Computed values

At the PBE0-D3(BJ) level, gaseous Ti(OMe)4(NH3) shows a minimum Ti-O distance from the central atom to a ligand of 1.780 angstrom, a r_max(Ti–O), central atom to ligand of 1.844 angstrom, a Ti-N bond length (central atom to ligand) of 2.296 angstrom, an IAO partial charge of the central Ti atom of 1.53 e and a central-atom Ti charge from Bader charge analysis of 2.34 e.